r²SCAN+rVV10 predicts that Ga_Ni in Ni3Pb2S2 (R-3m) (1 in every 12 substituted) (remark: doubtful) has a ΔE_sub of 1.23 eV. LDA gives Ag_Zn in RbNaZnS2 (C2/c) (1 in every 6 substituted) (remark: doubtful: it includes the strain energy of another functional's geometry) a ΔE_sub of 2.22 eV. r²SCAN+SOC predicts that Pb_In in Ca2Zn2In (P4/mbm) (1 in every 6 substituted) (remark: doubtful: it includes the strain energy of another functional's geometry) has a ΔE_sub of -0.09 eV. PET-OMat-S (machine-learned potential) gives Mo_Nb in Hf2Nb2VC5 (R-3m) (1 in every 8 substituted) a ΔE_sub of 1.15 eV. HSE06 predicts that As_N in Zr2N (I41/amd) (1 in every 10 substituted) (remark: doubtful: it includes the strain energy of another functional's geometry) has a ΔE_sub of 3.76 eV. r²SCAN predicts that Ta substituting for Sc (14-fold site) in Sc4PtPd2Zn (R-3m) (1 in 16) has a ΔE_sub of 2.00 eV. r²SCAN gives Sb_Mg in MgZnSe2 (I-42d) (1 in every 8 substituted) a ΔE_sub of 4.80 eV. MACE-MPA-0+D3(BJ) (machine-learned potential) predicts that Hg substituting for Ga (site 2 of 2) in CaGa4O7 (C2/c) (1 in 8) has a ΔE_sub of 5.46 eV. GGA-PBEsol gives Sb_Ir in Ti3IrO (I4/mcm) (1 in every 8 substituted) a ΔE_sub of 0.93 eV. PET-OMat-S (machine-learned potential) predicts that Pb substituting for In in HInO2 (P213) (1 in 8) has a ΔE_sub of 2.01 eV. SevenNet-0 (machine-learned potential) gives Au_Ir in CoIrSi4 (P4/mmm) (1 in every 4 substituted) a ΔE_sub of 1.65 eV. HSE06 gives In_Zn in Cd3ZnS4 (R3m) (1 in every 4 substituted) (remark: doubtful) a ΔE_sub of 1.37 eV.